Task: estimate the RPBE//rev-vdW-DF2 result for H2 adsorbed on Mo(321) precovered with 7.2 Br per nm² (1.11 nm² cell) (remark: the same calculation in rev-vdW-DF2 missed its lab check on clean surfaces).
Answer: adsorption energy (negative if bound) 0.06 eV

Q: What does HSE06 on r2SCAN geometries give for an O atom (bonded to 2 In and 2 Ga at 1.84 to 2.50 Å) in non-crystalline In–Ga–Zn oxide with [In]:[Ga]:[Zn] = 4:1:1 (melt-quench model no. 6, without defects) (remark: such values missed their lab check; a learned potential made the glass; the sign means little, as η is near 1)?
A: The quadrupole coupling C_Q of ¹⁷O is 3.64 MHz.

Task: estimate the r2SCAN+rVV10 result for layered hexagonal GaN co-doped with 8.33 cat% Ca and 8.33 cat% Si, held flat (in-plane cell vectors of the wurtzite phase's (0001) plane scaled by +2% biaxial strain, one special quasi-random Ga40Ca4Si4N48 cell).
Answer: effective coordination number of Ga 3.3, mean bond length of Ga 1.898 Å, effective coordination number of Ca 4.3, mean bond length of Ca 2.198 Å, effective coordination number of Si 3.8 and mean bond length of Si 1.789 Å

Q: What does rev-vdW-DF2 give for an ordered monolayer of the carboxylic acid C7H6O2 (R-COOH → RCOO* + ½ H2, R = phenyl) on clean TiC(100) (3.06 × 10¹⁴ molecules/cm², 2 per cell) (remark: this kind of calculation missed its lab check)?
A: The monolayer thickness (from the uncoated surface's top atom to the molecules', not counting H) is 6.9 Å.

Task: estimate the optB86b-vdW on r2SCAN geometries result for vacancy-assisted indium migration in Nb4N3 (space group I4/mmm) (replacing niobium, with a niobium-site vacancy as its partner) (remark: the same calculation in r2SCAN missed its lab check).
Answer: activation energy of diffusion at a fixed vacancy concentration 3.14 eV

Q: What does r2SCAN+rVV10//rev-vdW-DF2 give for the O3* → O2* + O* step on the (111) facet of Ir precovered with 1.9 hfac per nm² (1.61 nm² cell, hfac: hexafluoroacetylacetonate) (remark: the same calculation in rev-vdW-DF2 missed its lab check on clean surfaces' barriers; no saddle, as the path falls straight to the products)?
A: The energy of the proposed path's top above the separately adsorbed products is 2.15 eV and the energy of the proposed path's top relative to the gas-phase reactant is -2.94 eV.

Q: What does HSE06 ΔSCF on r2SCAN+rVV10 geometries give for a C atom (in C4H13N2Si; bonded to 3 H and N; one of 4 alike) of the adsorbed product of the step SiH(NMe2)3 → SiH(NMe2)2* + NMe2* on bare (-111) surface of monoclinic HfO2 (0.76 nm⁻² coverage) (remark: not checked against measurements; the product may have lower forms)?
A: The core-level C 1s binding-energy shift (relative to C bonded to 3 H and N in gaseous SiH(NMe2)3) is 0.42 eV.

Task: estimate the HSE06-D3(BJ)//r2SCAN+rVV10 with a ωB97M-V cluster correction result for the reaction SiH2Cl2(g) + H* → SiH2Cl* + HCl(g) (exchange with a surface group; the molecule's Si atom gives one of its own H atoms to the leaving group, and takes the surface's) at a surface Si atom on hydrogen-terminated 4H-SiC(11-20) surface (computational cell spanning 1.07 nm^2) (remark: not checked against measurements).
Answer: adsorption energy before reaction (negative if bound) -0.39 eV, reaction energy (from the separated reactants to the separated products) 0.84 eV, reaction energy (from the separated reactants to the adsorbed products, before desorption) 0.58 eV and desorption energy of the gaseous product 0.26 eV

Q: What does HSE06 ΔSCF on r2SCAN geometries give for beryllium incorporated on the gallium sublattice adjacent to carbon incorporated on the oxygen sublattice in monoclinic Ga2O3 (charge +3, on the Ga site with 6 O at 1.94 to 2.07 Å and the O site with 4 Ga at 1.87 to 2.07 Å, atom: C with 2 O at 1.30 Å and 1 Ga at 2.07 Å, part of the defect) (remark: such values missed their lab check)?
A: The core-level C 1s binding-energy shift (relative to interstitial C at charge +4) is -3.19 eV.

Task: estimate the rev-vdW-DF2 result for the reaction Al(hfac)I* → AlI* + hfac* on Al/Cu-terminated θ-CuAl2(101) (hfac: hexafluoroacetylacetonate) (remark: this method puts whole depositions too far uphill; the surface itself rearranges).
Answer: reaction energy (each species adsorbed separately) 0.78 eV

Q: What does PBEsol ΔSCF on r2SCAN geometries give for Be on In's site next to Sn on In's site in zinc-blende InP (space group F-43m) (charge 0, atom: Sn with 4 P at 2.53 to 2.55 Å, part of the defect) (remark: such values missed their lab check, which had only other elements; one k-point can split like atoms by about 0.3 eV)?
A: The core-level Sn 3d binding-energy shift (relative to Sn on In's site at charge +1) is -0.27 eV.

Q: What does r2SCAN ΔSCF on HSE06 geometries give for a Ga atom (bonded to 3 N at 1.92 to 1.93 Å; 2.0 Å from the defect's centre; 5.9 Å into the GaN from the interface at the Ga face (0001) of GaN) at an N vacancy (charge +1; 6.0 Å into the GaN from the interface at the N face (000-1) of GaN) in a stack of Si3N4 on polar-face GaN (remark: atoms' shifts narrowly missed their lab check; one small model of the interface)?
A: The core-level Ga 2p binding-energy shift (relative to the same atom without the defect) is 0.55 eV.

Task: estimate the r2SCAN ΔSCF on HSE06 geometries result for an added B atom (bonded to 1 O at 1.33 Å and 2 Si at 2.04 to 2.05 Å; 1.1 Å into the Si from the interface) at a Si dangling bond (backed by two Si and one O) with B in place of the Si (charge 0; 1.1 Å into the Si from the interface) in a stack of HfO2/Si(001) (remark: atoms' shifts narrowly missed their lab check; one small model of the interface).
Answer: core-level B 1s binding energy (from the valence band maximum of Si, calibrated to one measured line) 189.55 eV

Task: estimate the harmonic transition-state theory on r2SCAN+rVV10//rev-vdW-DF2 result for the CoH(PF3)4* → CoH(PF3)3* + PF3* step on Si-terminated CoSi2(111) already holding 4.0 CH3* per nm² (periodic surface cell of 1.49 square nanometres) (remark: the same calculation in rev-vdW-DF2 missed its lab check on clean surfaces' barriers; the barrier may be too high, as the path starts above the reactants' lowest state; the layer rearranges into a higher form than its reference, and a lower one may exist; may be too fast, as any rise to the separated fragments isn't counted).
Answer: log10 of the forward rate constant in s⁻¹ (200 °C) -8.8, log10 of the forward rate constant in s⁻¹ (300 °C) -4.9, log10 of the forward rate constant in s⁻¹ (400 °C) -2.1 and log10 of the reaction probability per collision from the gas (300 °C, if the layer doesn't block it) -19.1

Q: What does r2SCAN give for substitutional Be on the Al site at the As-core 90° Shockley partial in AlAs (space group F-43m) (Burgers vector 1/6⟨112⟩, line along ⟨110⟩, glide plane (111), core structure: glide set, with the double-period reconstruction, one defect per 16.1 Å of line) (remark: this method missed its lab check in Si; includes the potential of a charged line, which depends on the cell)?
A: The binding energy to the dislocation (positive if they attract, Fermi level 0.78 eV above the valence band) is 0.55 eV and the binding energy to the dislocation (positive if they attract, Fermi level 1.18 eV above the valence band) is 0.55 eV.

Q: What does harmonic transition-state theory on r2SCAN+rVV10//rev-vdW-DF2 give for the elementary step Si3H8(ads) → SiH3SiH2SiH2(ads) + H(ads) on CsCl-structured RuSi(110) terminated by both Ru and Si, at a trimethylenemethane precoverage of 2.1 nm⁻² (0.97 nm² cell, tmm: trimethylenemethane) (remark: the same calculation in rev-vdW-DF2 missed its lab check on clean surfaces' barriers; an adsorbate has partly split; it may split as it lands)?
A: The log10 of the forward rate constant in s⁻¹ (200 °C) is -0.1, the log10 of the forward rate constant in s⁻¹ (300 °C) is 2.1 and the log10 of the forward rate constant in s⁻¹ (400 °C) is 3.6.